Simulation summary

Mo at the Σ9 (114)[1-10] symmetric tilt grain boundary in fcc Ir, one solute atom per 1.25 nm² by DFT-PBEsol (remark: the same calculation in r2SCAN missed its lab check) -> min E_seg vs. substitutional solute in bulk Ir (E_seg < 0: segregation favored) -0.41 eV